Computed values

CuMn4Cr3F20 (P-1); r2SCAN+U; volumetric mass density 3.83 g cm⁻³; formation energy ΔE$_{cp}$ relative to the most competing phases 31 meV per atom
SrCdBi$_2$ (#139); DFT (r2SCAN); volumetric mass density 8.07 g cm⁻³; formation energy ΔE$_{cp}$ relative to the most competing phases -4 meV per atom; cohesive energy 2.44 eV per atom; density of states at the Fermi level 0.207 per eV per atom; vs experimental value: density 8.35 g/cm³ (SrZnBi2 type, single crystal, X-ray density, X-ray diffraction)
K$_3$MnSbCO$_3$ (#4); DFT (r2SCAN); volumetric mass density 3.01 g cm⁻³; formation energy ΔE$_{cp}$ relative to the most competing phases 55 meV per atom; cohesive energy 4.13 eV per atom
chalcopyrite TlAgSe$_2$; DFT (r2SCAN); volumetric mass density 6.67 g cm⁻³; formation energy ΔE$_{cp}$ relative to the most competing phases -6 meV per atom; cohesive energy 2.75 eV per atom; density of states at the Fermi level 0.01 per eV per atom
Eu$_2$Pt$_2$Cd (#71); DFT (r2SCAN); volumetric mass density 11.38 g cm⁻³; formation energy ΔE$_{cp}$ relative to the most competing phases 15 meV per atom; cohesive energy 4.26 eV per atom; density of states at the Fermi level 0.74 per eV per atom
Cs$_2$TeBr$_6$ (#164); r2SCAN+rVV10; volumetric mass density 4.51 g cm⁻³; formation energy ΔE$_{cp}$ relative to the most competing phases 27 meV per atom; cohesive energy 2.66 eV per atom
Si4BiAs5 (Cm); r2SCAN+rVV10; volumetric mass density 4.58 g cm⁻³; formation energy ΔE$_{cp}$ relative to the most competing phases 51 meV per atom; cohesive energy 3.76 eV per atom
Li$_2$CuAs (#216); DFT (r2SCAN); volumetric mass density 4.84 g cm⁻³; formation energy ΔE$_{cp}$ relative to the most competing phases 48 meV per atom; cohesive energy 3.02 eV per atom